Calculations on the (110) face of RbAg₃Te₂ (C2/m, no. 12) (thickness t = 4.3 Å) with HISS+SOC yield an electron affinity of 2.1 eV.
With r2SCAN, we obtain for C-site N (NC) (next to 2 Ge and 2 Sn) in SnGe₅C₂ (Cm, no. 8) (on 1 of 8 sublattice sites) a N(E) within ~0.4 eV of EF of 0.133 states/eV per atom.
With HSE06, we obtain for the (100) face of RbLiCl₂ (P4/nmm, no. 129) (thickness t = 11.8 Å) a surface energy of 0.2 J/m^2.
Calculations on MnFe₃Se₄F₄ (P3m1, no. 156) with r2SCAN+rVV10 yield a magnetic moment of 1.3 μ_B/atom.